First-principles data

compound; symmetry; functional; permittivity at 633 nm (ε1); permittivity at 633 nm (ε2)
Ag4SnZn; P4/mmm, tetragonal; r2SCAN meta-GGA; -25; 18
Ir3Mn; Pm-3m, cubic; r2SCAN meta-GGA; -12; 32
Ir5MgZr4; P4/mmm, tetragonal; r2SCAN meta-GGA; -1.6; 14
ZrCu3; Pmmn; r2SCAN meta-GGA; 3.4; 17
AgK2; P6/mmm, hexagonal; r2SCAN meta-GGA; -5.2; 10
CuPd4Sc2Sn; R-3m, rhombohedral; r2SCAN meta-GGA; -2.9; 8.8
GaMnPt5; P4/mmm, tetragonal; r2SCAN meta-GGA; -3.5; 28
HfIr2Ta; P4/mmm, tetragonal; r2SCAN meta-GGA; 9.3; 16
Cu3Pd2Sr3; Cmcm, orthorhombic; r2SCAN meta-GGA; -2.3; 11
BPdTi; Cmcm, orthorhombic; r2SCAN meta-GGA; 4.4; 21
ZrTa2Ru2; Cmcm; r2SCAN meta-GGA; 9.5; 27
Ga4La3Sc2; C2/m, monoclinic; r2SCAN meta-GGA; -0.03; 20